With r²SCAN+rVV10, we obtain for a surface W atom (bonded to O and 10 W, and to N of the adsorbate; 1.0 Å below the adsorbate-free surface's top heavy atom; one of 2 alike) beside the adsorbed product of the step Hf(NMe2)4 → Hf(NMe2)3* + NMe2* on W(110) with half a monolayer of O adsorbed at three-fold hollows in a (2×1) pattern (adsorbed at a surface density of 0.88 × 10¹⁴ per cm²) (remark: the product may have lower forms) a W–O bond length of 2.21 Å, a minimum bond distance r$_{min}$(W–W) of 2.61 Å, a longest W–W bond length of 3.35 Å and a W–N bond length to the adsorbate of 2.41 Å.